DFT results

monoclinic C4TaWZr2 (P2/m) by GGA-PBEsol (remark: without LO-TO splitting) → highest zone-center phonon 697 cm⁻¹
CsYIn2Br6 (R3) by r²SCAN (remark: without LO-TO splitting) → highest zone-center phonon 177 cm⁻¹
AlNbO4 (Cmmm), on the lattice of TiNbO4 by r²SCAN (remark: without LO-TO splitting) → highest zone-center phonon 748 cm⁻¹
Li2Ga2S3Se (C2) by r²SCAN (remark: without LO-TO splitting) → highest zone-center phonon 376 cm⁻¹